At the LDA level, HgZnS2 (Pna21) (-1% biaxial strain in the (001) plane) shows a calculated direct gap Eg,dir of 0.485 eV.
At the LDA level, C15 TaCr₂ (remark: without LO-TO splitting) shows an ω_max(Γ) of 431 cm^-1.